Calculated properties

[PBEsol] strontium carbide Sr2C3 in I-43d, wavelength: 633, thickness: 10: power reflection coefficient at 633 nm = 64 %, localised surface plasmon Q factor (−ε_1/ε_2) for 633 nm light = 1.69, L* value = 56, a* = 57, b* = 41, metric chroma (C*) = 70